DFT results

formula  symmetry  method  magnetic moment [Bohr magnetons per atom]
AsCs3OZn  P63mc  r²SCAN  0.00
rocksalt zirconium monophosphide  -  r²SCAN  0.00